RPBE run on diffusion of the pair of substitutional Cl and a vacancy on Si sites in bulk C11b MoSi2 (remark: not checked against measurements) finished: migration energy = 1.37 eV